Calculated properties

[DFT (PBE)] Li2MgSi2O6 in R-3, P = 9 GPa: conduction-band effective mass = 0.51 mₑ
[DFT (PBEsol)] Ag3Cu3Sn2 in Pm, +0.8% [001] uniaxial strain: cell volume per atom = 16.2 Å^3/atom
[DFT (PBE)] PbB2SiO6 in R-3: ΔH_f = -2.16 eV atom⁻¹
[PET-OMat-S (machine-learned potential)] ordered Ge0.2Si0.8 in R-3m: cell volume per atom = 21.0 Å^3/atom
[DFT (PBEsol)] VRuSi in F-43m: lowest ω_opt(Γ) (< 0 if imaginary) = 209.2 cm⁻¹
[DFT (PBEsol)] Co2Cu in P-3m1: ΔH_f = 0.07 eV atom⁻¹
[DFT (PBE)] ordered BaZr0.5Ti0.5O3 in Pmm2, (010) biaxial strain, ε_∥ = +1%, ε_⊥ = 0 (remark: doubtful): hole effective mass m_h* harmonically averaged over directions = 1.394 mₑ
[DFT (PBE)] CuSn3 in C2/m: mean density of states in a window of roughly ±0.2 eV centred on E_F = 0.449 states/eV per atom
[GFN1-xTB (tight binding)] GaB5N5P in Amm2: cell volume per atom = 11.1 Å^3/atom
[DFT-LDA] KLaZr2O6 in I-42m, P = 1.5 GPa: cell volume per atom = 13.2 Å^3/atom
[PET-MAD-S 1.6 (machine-learned potential)] cubic Laves phase NaAu2, ε_biax = -0.5% in the (001) plane: lowest ω_opt(Γ) (< 0 if imaginary) = 63.80 cm⁻¹
[DFT (PBE)] La2NiZnS6 in R-3, P = 2 GPa: total density of states (TDOS) at E_F = 0.446 states/eV per atom
[DFT (PBEsol)] germanium monosulfide, two-dimensional structure, at the lattice parameters of GeSe: CBM depth below vacuum = 3.60 eV
[RPBE] Cd2SeTe, sheet: ΔH_f = -0.34 eV atom⁻¹
[HSE06@PBE] ordered Hf0.5Zr0.5O2 in Pc, (001) biaxial strain, ε_∥ = -1.5%, ε_⊥ = 0: theoretical band gap = 6.06 eV
[DFT (PBE)] PtAu2NiSi4 in Pm: cell volume per atom = 16.5 Å^3/atom
[PBE0@PBE] zinc oxide: theoretical band gap = 3.38 eV [measured: band gap 3.37 eV (wurtzite, bulk)]
[DFT (PBEsol)] ordered In0.5Al0.5P0.5As0.5 in Pmm2: ΔH_f = -0.34 eV atom⁻¹
[AM05] ordered Y2Mg0.5Zn0.5Se4 in F-43m, P = 0.5 GPa: theoretical minimum direct energy gap = 0.670 eV
[DFT (PBE)] alpha-Ga2O3 in R-3c: mass density = 6.173 g/cm³, average nearest-neighbour interatomic distance = 1.953 Å, a = 5.062 Å, lattice constant c = 13.63 Å, mean distance d_avg of the 6 nearest atoms from the Ga site = 2.030 Å [measured: density 6.44 g/cm³ (α, X-ray density), a = 4.979, c = 13.429 Å (α (corundum type), 297 K, X-ray diffraction)]
[DFT (PBE)] Au2In in Amm2: mean density of states in a window of roughly ±0.2 eV centred on E_F = 0.269 states/eV per atom
[MACE-MPA-0 (machine-learned potential)] Mn3Ag2Cu5 in P4/mmm: ΔH_f = 0.14 eV atom⁻¹
[DFT (PBEsol)] CoPtCuNi in P4mm: net magnetization = 0.61 μ_B/atom
[r2SCAN meta-GGA] ordered Hf0.5Ti0.5IrSi2 in Pm: mean density of states in a window of roughly ±0.2 eV centred on E_F = 0.493 states/eV per atom
[DFT (PBEsol)] C in Fd-3m, +3% uniaxial strain along [001]: lowest ω_opt(Γ) (< 0 if imaginary) = 1259 cm⁻¹, relative permittivity ε_r (electronic contribution, averaged over directions) = 5.843, static refractive index n(0) averaged over directions = 2.417, extraordinary minus ordinary refractive index = 0.076 [measured: unstrained C (diamond, Fd-3m): electronic permittivity 5.66 (square of refractive index), refractive index 2.417 (white light); unstrained C (graphite, P63/mmc): size of the birefringence 0.5 (single crystal)]
[DFT (PBE)] W2HfCN2 in I4/mmm: mean density of states in a window of roughly ±0.2 eV centred on E_F = 0.460 states/eV per atom
[DFT (PBEsol)] Ag5CuSn2 in Pm, +0.5% [100] uniaxial strain: mean density of states in a window of roughly ±0.2 eV centred on E_F = 0.267 states/eV per atom, strain-induced change in total energy = 0.119 meV/atom, uniaxial stress (tension positive) = 0.412 GPa
[WC] ordered Hf0.5Ti1.5N in Pmn21: mean density of states in a window of roughly ±0.4 eV centred on E_F = 0.515 states/eV per atom
[revPBE] ordered Ge0.5Sn0.5O2 in Cmmm: cell volume per atom = 11.7 Å^3/atom
[DFT (PBEsol)] YCo4Al8 in I4/mmm: cell volume per atom = 14.0 Å^3/atom
[MACE-MPA-0 (machine-learned potential)] MnCo3PtNi3 in P-4m2 (remark: without LO-TO splitting): highest-frequency Γ mode without LO–TO splitting = 233 cm⁻¹
[r2SCAN meta-GGA] ordered Sn0.5GeSi1.5N4 in C2: cell volume per atom = 11.0 Å^3/atom